Simulation summary

CdSn2O2I2 in C2/m; r2SCAN+rVV10; average of the 2 shortest interatomic distances from the I site 2.970 angstrom